* amorphous InGaZnO4 (cooled at 270 K/ps), O atom (bonded to 1 In and 2 Ga; 2.29 Å from the defect) at interstitial H (charge +1; as a hydroxyl; nearest metals Ga at 2.3 Å, In at 2.5 Å, Ga at 2.5 Å, Zn at 2.6 Å and Ga at 2.7 Å): r2SCAN meta-GGA (remark: such values missed their lab check; a learned potential made the glass) NQCC C_Q for ¹⁷O 5.64 MHz, asymmetry parameter η of the electric field gradient tensor 0.60